GeNbO (space group I4/mmm) | r2SCAN | volume: 13.4 Å³ per atom
InRhF6 (space group R-3), (01-12) surface | r2SCAN | surface energy: 0.78 J/m²
Au3YP2 (space group No. 164) | r²SCAN+rVV10 | volume: 18.8 Å³ per atom
MgS (space group No. 140) | r2SCAN | computed least direct gap: 3.48 eV
Co4Mn3Ge6 (space group No. 35) | r2SCAN | density: 8.06 g/cm³ | energy above competing phases: 118 meV/atom | cohesive energy: 4.07 eV/atom | states at Fermi level: 0.28 per eV per atom
Mn2O3 (space group No. 148) | r²SCAN+U | magnetic moment: 0.00 μB per atom
Au2TiSi (space group Cmcm) | r2SCAN | density: 11.97 g/cm³ | energy above competing phases: 47 meV/atom | cohesive energy: 4.40 eV/atom | states at Fermi level: 0.43 per eV per atom
CdGa2SnSb4 (space group I-4) | r²SCAN+rVV10 | bulk modulus: 50 GPa
InSc3LaN5 (space group No. 1) | r2SCAN | density: 5.26 g/cm³ | energy above competing phases: 71 meV/atom | cohesive energy: 5.80 eV/atom | states at Fermi level: 0.17 per eV per atom
NiPd2F6 (space group P42/mnm) | r²SCAN+U | bulk modulus: 103 GPa
MgB2C2 (space group No. 64) | r2SCAN | volume: 9.5 Å³ per atom
Ga2Ge7 (space group No. 187) | r2SCAN | magnetic moment: 0.00 μB per atom
SnCd3P2S2 (space group No. 123) | r²SCAN+rVV10 | volume: 20.4 Å³ per atom
L12 Ni3Mn (space group No. 221) | r2SCAN | magnetic moment: 1.39 μB per atom; vs measured: saturation moment per atom = 1.02 μB (Cu3Au type (L1_2))
IrAu3OF4 (space group No. 65) | r2SCAN | magnetic moment: 0.00 μB per atom
Hg2Cs2S3 (space group No. 38) | r2SCAN | shear modulus: 5 GPa | Young's modulus: 13 GPa
GaNi2Ta3 (space group No. 2) | r2SCAN | formation energy: -0.33 eV per atom
Li3Mn8Ga5 (space group Pm-3m) | r2SCAN | bulk modulus: 71 GPa
Al2CoMn (space group No. 123), (001) surface | r2SCAN | surface energy: 1.87 J/m²
AlGe3MoN5 (space group No. 1) | r2SCAN | volume: 12.3 Å³ per atom
Ba3O4 (space group No. 14) | r2SCAN | magnetic moment: 0.00 μB per atom
AlO4N (space group No. 54) | r²SCAN+rVV10 | density: 2.75 g/cm³ | energy above competing phases: 48 meV/atom | cohesive energy: 4.80 eV/atom
SrMn2As2 (space group Pnma) | r2SCAN | formation energy: -0.89 eV per atom
Y3MoN5 (space group I4/mcm) | r2SCAN | magnetic moment: 0.00 μB per atom